DFT results

PBEsol run on CuPdAsO (P4/nmm) finished: lowest q = 0 optical phonon frequency ν_opt (minus sign if imaginary) = 23.08 cm⁻¹
r2SCAN run on Sn₄Ni₁₅Sb (P4/mmm), substitutional Bi impurity at the Sn site (BiSn) (site 1 of 2), 25% Bi (remark: doubtful: the average over energy may be far from the value at the Fermi level itself, and can even change the other way) finished: average DOS within approximately ±0.4 eV of the Fermi level = 0.646 states/eV per atom
r²SCAN+D3(BJ)-ATM run on Ti₆Li₂O₁₃ (C2/m), substitutional In impurity at the Ti site (InTi) (site 2 of 3), 1 in 12 finished: total spin magnetic moment of the cell = 1 μ_B, maximum spin magnetic moment on a single atom = 0.647 μ_B
r2SCAN run on β-Al2TiO5 (Cmcm), P substituting for Al, 1 in 12 finished: lattice parameter a = 3.577 Å, unit-cell parameter b = 9.447 Å, c lattice constant = 9.903 Å, average of the 6 shortest interatomic distances from the doping site = 2.132 Å, ΔV_atom/V_atom = 3.022 %
r²SCAN+D3(BJ) run on ordered Sn₀.₅Ge₀.₅Sb₂Te₄ (Pm), nanosheet, 1 layer (remark: doubtful: it includes the strain energy of another functional's geometry) finished: E_form = -0.06 eV/atom
OFR2 run on TiW2NbSe8 (P-6m2), Mo substituting for W, 1 in 8 (remark: doubtful: it includes the strain energy of another functional's geometry) finished: ΔE_sub = -0.42 eV
r2SCAN run on Ga₃Cu₂Ca (P6/mmm), substitutional Pt impurity at the Cu site (PtCu), 1 in 12 finished: ΔE_sub = -1.29 eV
PET-OMat-S (machine-learned potential) run on NbTl₂CsTe₄ (I4̄2m) finished: E_form = -0.52 eV/atom
PBEsol run on AlNi₅Se₂, nanosheet finished: electron work function = 4.76 eV
optPBE-vdW run on rock-salt HfC (Fm3̄m), substitutional Pt impurity at the Hf site (PtHf), 1 in 16 finished: ΔE_sub = 5.02 eV
HSE06 run on ordered Mg₀.₅Hg₀.₂₅Zn₀.₂₅S (I4̄2m), (100) face, 8.5 Å film finished: ⟨dNN⟩ = 2.435 Å, vertical distance between the film's topmost and bottommost nuclei = 9.370 Å, separation of the closest pair of atoms = 2.121 Å
HSE12s run on stannite SnCdCu₂S₄ (remark: doubtful) finished: computed widest band gap in the vicinity of the Fermi level = 1.284 eV [lab value: band gap = 1.29 eV (stannite, direct)]
HSE06 run on double perovskite ReLa₂LiO₆, (010) face, 11.3 Å film (remark: doubtful: differences from other cells or methods may come from unequal k-meshes, smearings or other settings) finished: maximum spin magnetic moment on a single atom = 1.649 μ_B
PBEsol run on WSc₆Sb₂ (P6̄2m), (101̄0) face, 19.6 Å film finished: electron work function = 3.20 eV
r²SCAN+SOC run on PtZr₂Si₂ (P4/mbm), (100) face, 12.7 Å film finished: computed energy band gap = 0.00 eV
r2SCAN run on MoTiBa₂O₆ (Fm3̄m), neutral Ti vacancy (VTi), 40-atom cell, from the pure elements finished: formation energy E_f = 5.18 eV